Simulation summary

According to DFT (r2SCAN), Sc2FeB2 in P4/nmm, tetragonal has a density of 4.08 g/cm³, an energy above competing phases of 552 meV/atom, a cohesive energy of 5.06 eV/atom and a states at Fermi level of 0.61 per eV per atom.
At the DFT-PBE level, yttrium indate (YInO3) in P63/mmc, hexagonal shows a density of 5.76 g/cm³, an energy above competing phases of 28 meV/atom and a cohesive energy of 5.71 eV/atom.